Simulation summary

According to GGA-PBEsol, Ta2MnRu [P4/mmm, no. 123] has a formation energy of -0.30 eV/atom.
According to r²SCAN, Na2AgRhCl6 [Fm-3m, no. 225] has a hole mass (harmonic mean over directions) of 2.260 m_e.
According to GGA-PBEsol, Fe2Rh3Pt2 [C2/m, no. 12] (lattice parameters set to Ir2Rh3Pt2 values) has a density of states within about 0.2 eV of the Fermi level of 1.246 states/eV per atom, a spin polarisation near the Fermi level of -0.49 % and a largest spin moment on one atom of 3.046 μB.
At the TASK level, ZnSnO3 [P4/mbm, no. 127] shows an electron effective mass of 0.24 m_e.
According to GW (G₀W₀@PBE), AlN [P63/mmc] has a computed band gap of 3.36 eV. Experiment gives AlN (phase not stated) a band gap of 6.2 eV (298 K, second group's measurement, ±0.1 eV, optical absorption).
At the HSE06+D3(BJ) level, PS2 [P-3m1, no. 164] (lattice parameters set to AsS2 values) shows a computed band gap of 0.00 eV.
At the DFT-LDA level, B4NP2As [Pmm2] (at 1 GPa) shows a volume of 13.6 Å³/atom.
According to HSE, Nb3Ru5Ir4 [Pmmm, no. 47] has a formation energy of -0.50 eV/atom.
At the r²SCAN level, Ir2NiRhAl2 [P4mm] (at 5 GPa) shows a density of states within about 0.4 eV of the Fermi level of 0.855 states/eV per atom.
At the GGA-PBEsol level, Mo3Sb [Pm-3n, no. 223] (+1% (001) biaxial strain) shows a volume of 16.4 Å³/atom.
At the SCAN0 level, In2Ga2PAs3 [F-43m, no. 216] shows a volume of 24.3 Å³/atom.
At the HSEsol level, ordered Pd3Te0.5Se3.5 [Cm, no. 8] shows a computed band gap of 0.00 eV.